LaPd0.5V0.5O3 (space group Pnma), random solid solution
functional: r2SCAN+U
mixing enthalpy: -27.8 meV per atom
Ω (regular solution model): -0.555 eV per shared site
total spin moment per atom: 0.00 Bohr magnetons per atom
crystal density: 6.50 g/cm³
relative volume of mixing ΔV_mix/V_Vegard: 7.8 %

spinel magnesium scandium sulfide, Mg(i), under the most favorable growth conditions for the defect
functional: r2SCAN with HSE06 band edges
remark: further charges may be stable
defect formation energy at mid-gap: -0.19 eV

La2Zr2O7 (space group Fd-3m), Nb on Zr's site
functional: HSE
charge-state transition level (3-/2-) referenced to the VBM: 5.05 eV
charge-state transition level (3-/2-) under the CBM: 0.56 eV

3C-carborundum (space group F-43m), B(C)
functional: r2SCAN with HSE06 band edges
remark: further charges may be stable
charge-state transition level (-/0) referenced to the VBM: 0.79 eV
charge-state transition level (-/0) under the CBM: 1.44 eV
experiment: SiC (3C, F-43m): defect level above the valence band = 0.73 eV (for B, acceptor, deep level), defect level above the valence band = 0.735 eV (for B, 300 K, acceptor)

AlTi2N (space group R3m)
functional: r²SCAN
V/N: 13.1 Å³/atom

TiGeO4 (space group P2_1/c), Nb(Ti)
functional: HSE
remark: further charges may be stable
charge-state transition level (0/+) referenced to the VBM: 2.72 eV
charge-state transition level (0/+) under the CBM: 0.50 eV

Fe6Ge5 (space group C2/m), (110) surface, ending in 2 Ge over Fe
functional: r²SCAN
electron work function: 4.62 eV

alpha-aluminum(III) oxide (space group R-3c), N(O)-V(Al) complex
functional: r²SCAN
remark: N_O–v_Al can rearrange into a lower defect; v_Al can rearrange into a lower defect
binding energy of the complex ((N(O)-V(Al))[0] from N(O)[0] + V(Al)[0], > 0 is attractive): 3.11 eV
binding energy of the complex ((N(O)-V(Al))[-] from N(O)[0] + V(Al)[-], > 0 is attractive): 2.15 eV
binding energy of the complex ((N(O)-V(Al))[3-] from N(O)[0] + V(Al)[3-], > 0 is attractive): 0.17 eV

C3H12NNaO8P2 (space group P-1), (101) face, terminated by 2 H (out of H2O) over O, Na, H2O, H, O (out of H2O) and H, from the bulk band edges
functional: HSE
ionisation energy: 6.65 eV

cadmium diphosphide (space group Pna2_1), (110) face, terminated by Cd over CdP2
functional: r²SCAN
shift of the outer Cd atoms toward the vacuum, relative to the slab midplane: -0.92 angstrom

hafnium(IV) silicate (space group I4_1/amd), Al(Si)-V(O) complex
functional: PBE0
binding energy of the complex ((Al(Si)-V(O))[2+] from Al(Si)[0] + V(O)[2+], > 0 is attractive): 1.09 eV
binding energy of the complex ((Al(Si)-V(O))[+] from Al(Si)[-] + V(O)[2+], > 0 is attractive): 1.19 eV
binding energy of the complex ((Al(Si)-V(O))[0] from Al(Si)[-] + V(O)[+], > 0 is attractive): 0.89 eV
binding energy of the complex ((Al(Si)-V(O))[-] from Al(Si)[-] + V(O)[0], > 0 is attractive): -0.23 eV
binding energy of the complex ((Al(Si)-V(O))[2-] from Al(Si)[-] + V(O)[-], > 0 is attractive): -0.70 eV
binding energy of the complex ((Al(Si)-V(O))[3-] from Al(Si)[-] + V(O)[2-], > 0 is attractive): -1.37 eV

ordered BeSn0.5Ge0.5As2 (space group I-4), Al(Sn), under the most favorable growth conditions for the defect
functional: r2SCAN with HSE06 band edges
defect formation energy at mid-gap: -0.21 eV